Task: estimate the HSE03 result for a nanosheet of CrSb3S8 (R-3m, no. 166) (1 layer).
Answer: largest spin moment on one atom 2.846 μB

Task: estimate the HSE06 result for Ce2SeF4 (R-3m).
Answer: largest spin moment on one atom 0.921 μB

Q: What does r²SCAN give for Cr at the Ag position (CrAg) in AgBC4N4 (P-43m, no. 215) (1 in 4) (remark: doubtful)?
A: The largest spin moment on one atom is 3.393 μB.

Q: What does HSEsol give for BaSrLa2V2O8 (Amm2)?
A: The largest spin moment on one atom is 1.570 μB.